Within ωB97M-V//ωB97X-D3(BJ), the gas-phase dissociation PF2 → PF + F (remark: not checked against measurements) is found to have a dissociation energy at 0 K of 5.20 eV. The (201) surface of TiSi [Pnma] (outer planes as cut: Ti/Ti/TiSi/Si at depths of 0.0/0.1/0.7/1.3 Å, axes: 6.5 × 3.6 × 5.0 Å) was studied in optB88-vdW//rev-vdW-DF2 (remark: not checked against measurements), where its surface energy σ (at mid-range chemical potentials) equals 2.7 J/m2. A free-standing [001] nanowire (d = 1.35 nm) of CuAl2 [I4/mcm] (48 atoms/cell, cell formula Al32Cu16) was studied in PBEsol on rescaled r2SCAN geometries (remark: partly reconstructed from the ideal cut), where its electronic density of states at the Fermi energy, N(EF) equals 0.352 states/(eV atom). O-deficient, Mg-doped monoclinic Hf0.5Zr0.5O2 (P21/c), 3.12% of cation sites holding Mg and 1.56% of O sites empty for charge neutrality (on a (001) polar-phase template at -3% epitaxial strain, in its own energetically favored orientation, one Zr16Hf15MgO63 quasirandom configuration) was studied in LDA (remark: not checked against measurements), where its energy above the polar Pca2_1 film equals -28.1 meV per formula unit.